monoclinic HfMoSe2Te2 [P2/m, No. 10] by MACE-MPA-0 (machine-learned potential) => Voigt–Reuss–Hill shear modulus 17.90 GPa, Hill Young's modulus EH 44.06 GPa, Poisson's ratio (Hill) 0.231, polycrystalline longitudinal sound velocity 2.638 km/s, polycrystalline transverse sound velocity 1.560 km/s, Debye temperature from elastic wave velocities 174.0 K
ε-FeSi [P213, No. 198], +2.4% uniaxial strain along [001] by DFT (PBEsol) => mean atomic volume 10.9 Å3/atom
trigonal ordered ZrS1.5Se0.5 [P3m1, No. 156] by PBE+SOC => calculated energy band gap 0.26 eV
tetragonal ordered SnTe0.5S0.5 [P4/mmm, No. 123] by DFT (PBEsol) => bulk modulus B0 53 GPa
orthorhombic ZrGe2SiS8 [Imm2, No. 44], at 4 GPa by r2SCAN meta-GGA => a 8.016 Å, lattice parameter b 8.047 Å, unit cell dimension c 7.105 Å, mass density 3.776 g/cm3, ⟨dNN⟩ 2.327 Å, average S-site bond length (3 nearest neighbors) 2.396 Å
Ti6PtPd [P4/mmm] by DFT (PBE) => D(E) averaged from about 0.2 eV below to about 0.2 eV above EF 1.538 states/eV per atom, DOS spin polarization near EF -10.22 %, largest local magnetic moment (spin contribution) 0.725 Bohr magnetons
hexagonal ordered WS1.5Se0.5 [P-6m2, No. 187] by DFT-LDA => calculated lowest direct band-gap energy E_dir 1.157 eV
Sr2PbTiO6 [P4mm], +1% uniaxial strain along [100] by DFT (PBEsol) => unit cell dimension c 8.951 Å, mass density 6.248 g/cm3, ⟨dNN⟩ 2.097 Å, distance from oxygen to the closest atom in its first coordination shell 1.749 Å, longest O–neighbour distance in the first coordination sphere 2.105 Å
TaAsO5 [Pnma], +2.4% shear strain between [100] and [001] by HSE06@PBE => calculated energy band gap 4.90 eV
monoclinic PbSi4CGe4 [Cm, No. 8] by PET-MAD-S 1.6 (machine-learned potential) => mean atomic volume 20.2 Å3/atom
orthorhombic KLaCrO4 [Cmmm, No. 65], spins ferromagnetic by DFT (PBE) => mean atomic volume 13.4 Å3/atom
monoclinic In7AlN7As [Pm, No. 6] by DFT (PBE) => D(E) averaged from about 0.4 eV below to about 0.4 eV above EF 0.059 states/eV per atom